Calculations on a shorted capacitor of monoclinic (P21/c) HfO2 (001) between O-ended RuO2(100) electrodes (8 cation planes thick, clamped to the polar phase's lattice, twofold axis a along the polar phase's long axis, rutile RuO2 strained to fit the film, single domain, at the wider of its two interfaces) with r²SCAN+rVV10 (remark: not checked against measurements; an electrode reconstructed; an interface reacted; the film reconstructed here) yield a distance from the film's outermost cations to the electrode's first plane of 1.81 Å, a buckling of the electrode's first plane of 0.63 Å, a Bader charge of the nearer half of the electrode of -1.32 e/nm², a mean Bader charge of the film's outermost O of -1.15 e and a greatest height of the film's O beyond its outermost cations of 1.24 Å.
With r²SCAN+rVV10, we obtain for a shorted capacitor of tetragonal (P4mm) KNbO3 (001) between Pt(001) electrodes (16 cation planes thick, ending in NbO2 below and KO above, fcc Pt strained to fit the film, abrupt single-domain model, polarized toward the top interface, reached by spontaneous reversal from the opposite polarity, at the interface that the polarization points away from) (remark: not checked against measurements) a distance from the film's outermost cations to the electrode's first plane of 2.22 Å, a buckling of the electrode's first plane of 0.00 Å, a Bader charge of the nearer half of the electrode of -0.44 e/nm², a mean Bader charge of the film's outermost O of -1.14 e and a greatest height of the film's O beyond its outermost cations of 0.04 Å.
Calculations on a polar Pca2_1 Hf0.5Zr0.5O2(111) slab between the (0001) faces of two ruthenium electrodes shorted together (6 cation planes thick, ordered alloy, hcp Ru strained to fit the film, abrupt single-domain model, polarization counted from cubic fluorite, with Mo in place of all the outermost cations and 1 O added for each outermost cation at its top interface, polarized away from the top interface, at the interface that the polarization points away from) with r²SCAN+rVV10 (remark: not checked against measurements; the film reconstructed here) yield a distance from the film's outermost cations to the electrode's first plane of 3.56 Å, a buckling of the electrode's first plane of 0.25 Å, a Bader charge of the nearer half of the electrode of 5.45 e/nm², a mean Bader charge of the film's outermost O of -0.90 e and a greatest height of the film's O beyond its outermost cations of 2.51 Å.
Calculations on a shorted capacitor of wurtzite Al0.67Sc0.33N (0001) between Mo(110) electrodes (8 cation planes thick, ordered alloy with zigzag chains of the rarer cation, bcc Mo strained to fit the film, abrupt single-domain model, with Al in place of all the outermost cations at its top interface, polarized toward the top interface, at the interface that the polarization points away from) with r²SCAN+rVV10 (remark: not checked against measurements) yield a distance from the film's outermost cations to the electrode's first plane of 2.55 Å, a buckling of the electrode's first plane of 0.29 Å, a Bader charge of the nearer half of the electrode of 3.35 e/nm², a mean Bader charge of the film's outermost N of -2.01 e and a greatest height of the film's N beyond its outermost cations of 0.86 Å.